## CH4(ads) → CH3(ads) + H(ads) on the Mo(111) surface
rev-vdW-DF2 results
remark: this method missed its lab check
forward barrier Ea,fwd, referenced to the adsorbed reactant: 0.65 eV
apparent activation energy relative to the gas-phase reactant: 0.46 eV